Calculated properties

Crystal  Symmetry  Theory  Remark  Transverse speed of sound in a polycrystal [km/s]  Elastic Debye temperature [K]
Ba2Y2O5  C2/m  GGA-PBEsol  -  2.749  356.9
Ba2Rh2Si3Ge3  C2  MACE-MPA-0 (machine-learned potential)  -  2.501  302.0
MgAgSeSO$_6$  Cm  GGA-PBEsol  -  2.265  312.4
KNaSnPbBr$_6$  R3  GGA-PBEsol  -  1.095  112.8
ZrSnO4  I41md  GGA-PBEsol  -  3.819  547.4
K2CdBrCl3  Cm  PET-OMAD-S (machine-learned potential)  -  1.657  180.4
HfTaNi4Si4  Cmmm  MACE-MPA-0 (machine-learned potential)  -  2.869  404.1
Ba4Zn3CdSn4  Imm2  GGA-PBEsol  -  2.072  217.3
Ba$_8$Ge$_2$AsP  I4/mmm  PET-MAD-S 1.6 (machine-learned potential)  -  1.633  157.7
PbB$_2$Se$_2$S$_2$  C2  PET-OMAD-S (machine-learned potential)  -  2.150  262.3
Sn$_5$PbSi$_4$Ge$_2$  P1  MACE-MPA-0 (machine-learned potential)  -  1.943  213.4
GaAl$_2$BN$_4$  Pm  HSE  -  5.597  878.4
Pd$_5$Co  P4/mmm  GGA-PBEsol  not the ground state  2.516  349.3
KHTe  P2$_1$/m  r²SCAN  -  1.304  138.8
Ta$_2$NbAsP$_2$  Cc  GAM  -  3.367  446.9
Mg2AlGa3O8  Cm  GGA-PBEsol  -  4.237  671.0